Calculations on As3 Cs4 Mg2 P1 Pb2 in Fmm2 with HSE06 (remark: doubtful: it includes the strain energy of another functional's geometry) yield an E$_{mix}$ (ref. Cs$_{2}$MgPbP$_{2}$ and Cs$_{2}$MgPbAs$_{2}$, both P$\bar{4}$m2) of 1.210 meV/atom. With WC, we obtain for As1 Cs2 Mg1 P1 Pb1 in Pmm2 (remark: doubtful: it includes the strain energy of another functional's geometry) an E$_{mix}$ (ref. Cs$_{2}$MgPbP$_{2}$ and Cs$_{2}$MgPbAs$_{2}$, both P$\bar{4}$m2) of 1.986 meV/atom.